Calculated properties

crystal	space group	method	remark	ΔH_f [eV per atom]
PtZnSn2	P-3m1	SevenNet-0 (machine-learned potential)	-	-0.41
rhombohedral Y2Al3N5	No. 166	AM05	-	-1.41
monoclinic FeZnPBr	No. 6	PBEsol	doubtful: it includes the strain energy of another functional's geometry	-0.12
VCo2NiSi2	Pmc21	SevenNet-0 (machine-learned potential)	-	-0.55
monoclinic ZrTiNb4N6	No. 5	PET-OMAD-S (machine-learned potential)	-	-1.45
WSnS4	P-6m2	SevenNet-l3i5+D3(BJ) (machine-learned potential)	-	-0.53
trigonal InBSb2	No. 156	SCAN	doubtful: it includes the strain energy of another functional's geometry	0.41
trigonal SnSi5C6	No. 156	PBE	doubtful: it includes the strain energy of another functional's geometry	0.05
cubic ReRu	No. 221	PBEsol	-	0.58
tetragonal Cs3NbO8	No. 121	SevenNet-0 (machine-learned potential)	-	-1.39
trigonal Mg4V2O9	No. 165	PBE	-	-2.53
tetragonal LaIrSi3	No. 107	r2SCAN	doubtful: it includes the strain energy of another functional's geometry	-0.89